DFT results

At the PBEsol level, ordered PbS$_{0.5}$Te$_{0.5}$ (R3m) ((0001) in-plane biaxial strain of -0.5%) shows an average electron effective mass of 0.12 m₀.

According to r2SCAN+D3(BJ)-ATM+SOC, C$_2$H$_6$Mg (P2$_1$/c) (lattice fixed to that of C$_2$H$_6$Zn) has an average electron effective mass of 0.54 m₀.

At the TASK level, TeAsCl (P3m1) shows an average electron effective mass of 0.24 m₀.

According to GAM, C$_{18}$H$_4$I$_4$N$_4$S$_4$ (P$\bar{1}$) (remark: doubtful) has an average electron effective mass of 2.06 m₀.

According to HLE16, Sc3In2Ga2N7 (R3m) has an average electron effective mass of 0.65 m₀.

At the r²SCAN level, MnBa$_2$P$_2$O$_8$ (C2/m) shows an average electron effective mass of 1.24 m₀.

According to r²SCAN, a sheet of PbI2 (-1% biaxial strain in its plane) has an average electron effective mass of 0.28 m₀.

According to HSE06, ordered AlP$_{0.2}$Sb$_{0.8}$ (R3m) ((0001) in-plane biaxial strain of +0.5%) has an average electron effective mass of 0.18 m₀.

According to r²SCAN, Cd4S3Te (Pm) has an average electron effective mass of 0.14 m₀.

According to PBEsol, Sr$_3$Sb$_2$O$_8$ (R$\bar{3}$m) has an average electron effective mass of 0.36 m₀.

According to HSE06+D3, C$_4$H$_5$N$_3$O$_2$ (P1) (P = 4 GPa) (remark: doubtful) has an average electron effective mass of 2.47 m₀.

According to PBEsol, Ag$_5$Se$_2$Cl (C2/m) (remark: doubtful: it relaxed to a cell whose proportions differ from the given one's by over 8%) has an average electron effective mass of 0.22 m₀.